According to DFT (r2SCAN), MnSi4P5 (P1) has a ρ of 3.30 g/cc, an E_hull (compound itself excluded from the hull) of 88 meV atom⁻¹ and an E_coh per atom of 4.06 eV per atom.

According to DFT (r2SCAN), In2CdS4 (P-42m) has a ρ of 4.28 g/cc and an E_coh per atom of 3.30 eV per atom. In experiments on In2CdS4 (cadmoindite, Fd-3m), the density is 4.85 g/cm³.